At the DFT (LDA) level, Y2Cr2Si3 (C2/m) (remark: doubtful: it includes the strain energy of another functional's geometry) shows a formation energy of -0.28 eV per atom.
At the OFR2 level, CaGeAs2 (I-42d) shows a formation energy of -0.52 eV per atom.
According to PET-OMAD-S (machine-learned potential), Zn2Ag2Sr3Sb4 (P-3m1) has a formation energy of -0.62 eV per atom.
At the DFT (r2SCAN) level, Hf2BaSrO6 (P4/mmm) shows a formation energy of -3.74 eV per atom.
At the DFT (PBEsol) level, K4Na2PBi (P-6m2) shows a formation energy of -0.33 eV per atom.
According to DFT (r2SCAN), Cd2Mg2CsAs3 (Pmmm) has a formation energy of -0.61 eV per atom.
According to DFT (r2SCAN), Ga2AlTi6N3 (C2/m) has a formation energy of -1.26 eV per atom.
According to MS2, Sr2HFBr2 (P-4m2) has a formation energy of -2.39 eV per atom.
According to DFT (LDA), Al4CuPtBa2 (Amm2) has a formation energy of -0.53 eV per atom.
According to hybrid DFT (HSE06), In2RuZr6 (P-62m) has a formation energy of -0.37 eV per atom.
According to DFT (PBEsol), Fe2BaAs4O14 (C2/c) (remark: not the ground state) has a formation energy of -1.43 eV per atom.
At the DFT (LDA) level, TaMo3Se4Te4 (Pm) (remark: doubtful: it includes the strain energy of another functional's geometry) shows a formation energy of -0.48 eV per atom.
At the DFT (LDA) level, Sn3TiS6Se2 (R-3m) (remark: doubtful: it includes the strain energy of another functional's geometry) shows a formation energy of -0.67 eV per atom.
At the hybrid DFT (HSE06) level, Mn4SiC2As (P-6m2) (remark: not the ground state; doubtful) shows a formation energy of 0.26 eV per atom.
At the PET-OMat-S+D3(BJ) (machine-learned potential) level, CsGeBiI6 (P312) (remark: doubtful: it relaxed to a cell whose proportions differ from the given one's by over 8%) shows a formation energy of -0.94 eV per atom.
According to DFT (LDA), Pb2STe (R-3m) (R-3m order with 38% unlike pairs) (remark: doubtful: it includes the strain energy of another functional's geometry) has a formation energy of -0.55 eV per atom.